Calculated properties

HSE06+D3(BJ) gives Lu2Br5 (space group P21/m) (+3% uniaxial strain along [010], other dimensions held) (remark: doubtful: the average over energy may be far from the value at the Fermi level itself, and can even change the other way) a density of states within about 0.4 eV of the Fermi energy of 0.354 states/eV per atom.
r²SCAN gives C$_{3}$N$_{4}$Ti$_{5}$Zr$_{2}$ (space group R3m, No. 160) ((0001)-plane biaxial strain: +1.2%) a lattice strain perpendicular to the (0001) planes of -0.695 %.
r2SCAN0 gives S$_{12}$WY$_{6}$ (space group R$\bar{3}$, No. 148) ((0001)-plane biaxial strain: -1.6%) a calculated band-gap energy of 2.06 eV.
SevenNet-l3i5 (machine-learned potential) gives monoclinic ordered Al0.25In0.5Ga0.25P0.75Sb0.25 (space group Pm) (+1.6% biaxial strain parallel to (001), zero out-of-plane strain) a strain energy of 5.708 meV atom⁻¹ and an average in-plane stress (tensile positive) of 2.150 GPa.
r2SCAN+D3(BJ) gives Ag$_{2}$Cl$_{6}$Te (space group R3, No. 146) (ordering with R3 symmetry, 33% of pairs unlike) a hole effective mass (harmonic mean over directions) of 1.253 mₑ.
GGA-PBEsol gives Al$_{4}$MnPd$_{5}$ (space group P4/mmm, No. 123) (remark: not the ground state) a lowest ω$_{opt}$(Γ) (< 0 if imaginary) of 64.87 cm⁻¹.
GGA-PBEsol gives BiLaO$_{3}$ (space group C2/m, No. 12) (remark: without LO-TO splitting) a highest optical phonon frequency at Γ of 503 cm⁻¹.
PET-MAD-S 1.6+D3(BJ) (machine-learned potential) predicts that Br$_{5}$N$_{2}$P (space group P1, No. 1) (remark: doubtful: the cell isn't fully relaxed) has a lowest ω$_{opt}$(Γ) (< 0 if imaginary) of 35.49 cm⁻¹.
r²SCAN predicts that GeCu3O4 (space group Pc) (on the lattice of SnCu3O4) has a density of states within about 0.4 eV of the Fermi energy of 0.338 states/eV per atom, a DOS spin polarization near E$_{F}$ of -65.39 % and a maximum local spin moment of 0.325 Bohr magnetons.
GGA-PBEsol gives Nd2FeIrO6 (space group P4/mmm) a magnetization M of 1.01 Bohr magnetons per atom.
optB88-vdW predicts that Ca3Au2Zn2Sb4 (space group P-3m1) (+2.4% biaxial strain in the (0001) plane) has a density of states within about 0.4 eV of the Fermi energy of 0.101 states/eV per atom.
AM05 gives Mo$_{3}$Ru$_{2}$V$_{4}$ (space group P$\bar{3}$m1, No. 164) (at 8 GPa) a density of states within about 0.2 eV of the Fermi energy of 0.677 states/eV per atom.
r2SCAN+D3(BJ) gives C$_{2}$H$_{4}$O$_{2}$SSe (space group Pc, No. 7) (at 4.5 GPa) a lowest ω$_{opt}$(Γ) (< 0 if imaginary) of 44.76 cm⁻¹.
PBEsol+SOC gives Li2MgCdN2 (space group R3m) a calculated band-gap energy of 0.49 eV.
r²SCAN gives Sc5Fe4Cu (space group P4/mmm) a magnetization M of 0.29 Bohr magnetons per atom.
r²SCAN gives VPd7 (space group I4/mmm) (+2% biaxial strain in the (110) plane) a cell length a of 3.920 Å, a c-axis lattice parameter of 15.65 Å, a ρ of 10.99 g/cc, an average distance from each atom to its closest neighbor of 2.704 Å, a minimum first-shell coordination distance d$_{min}$ of V of 2.698 Å and a longest V–neighbour distance in the first coordination sphere of 2.820 Å.